## W6Mo [I4/mmm], (101) surface, 9.4 Å film
r2SCAN+SOC results
density of states within about 0.2 eV of the Fermi level: 0.724 states/eV per atom

## Ti3Cu2 [I4/mmm], (101) surface, 12.0 Å film
DFT-HSE06 results
density of states within about 0.2 eV of the Fermi level: 0.647 states/eV per atom